ZrCoSi in No. 44 / DFT (r2SCAN) / calculated energy gap 0.0 eV
CdSiN$_{2}$ in No. 33 / an optimally tuned hybrid with spin-orbit coupling / calculated energy gap 3.2 eV
CuGa$_{3}$As$_{2}$Te$_{2}$ in No. 115 / DFT (r2SCAN) / calculated energy gap 0.3 eV
CuC$_{6}$O$_{2}$NH$_{4}$ in No. 43 / hybrid DFT (HSE06) / calculated energy gap 2.2 eV
Nb$_{2}$BN in No. 63 / DFT (PBEsol) / calculated energy gap 0.0 eV
Bi$_{16}$TiO$_{19}$(SO$_{3}$)$_{7}$ in No. 1 / hybrid DFT (HSE06) / calculated energy gap 3.6 eV
SrGa2O4 in P21 / hybrid DFT (HSE06) / calculated energy gap 4.8 eV [expt.: SrGa2O4 (phase not stated): optical gap = 4.7 eV (optical absorption)]
YIn$_{3}$Al$_{8}$Sb$_{12}$ in No. 1 / HSEsol / calculated energy gap 1.6 eV
RbK3(TeO3)2 in P-3, #147 / hybrid DFT (HSE06) / calculated energy gap 4.7 eV
Bi$_{2}$TeS$_{2}$ in No. 160 / HSE06+D3 / calculated energy gap 0.9 eV
Ba$_{3}$SrCa$_{2}$W$_{2}$O$_{12}$ in No. 1 / DD-r2SCANH with spin-orbit coupling / calculated energy gap 5.4 eV
calcium metaantimonate in No. 136 / hybrid DFT (HSE06) / calculated energy gap 2.7 eV [expt.: CaSb2O6 (layered structure, P-31m): band gap = 3.6 eV]